Rh substituted at the Pd position in non-crystalline Pd80Si20, mean value over the sites sampled | r2SCAN meta-GGA (remark: not checked against measurements; a learned potential made the glass; some hops don't start from their lowest state; some hops differ from the host atom's; only 2 sites gave a value; sites were chosen for an easy hop of the host's atom) | binding energy with an adjacent palladium vacancy, positive when binding is favorable -0.10 eV
Au substituted at the Pd position in non-crystalline Pd78Cu6Si16, mean value over the sites sampled | PBEsol on r2SCAN geometries (remark: not checked against measurements; a learned potential made the glass; sites were chosen for an easy hop of the host's atom) | binding energy with an adjacent palladium vacancy, positive when binding is favorable 0.10 eV